ThPa<sub>2</sub>Hf<sub>2</sub>P<sub>5</sub> in R-3m, no. 166 | DFT (r2SCAN) | bulk modulus 137 GPa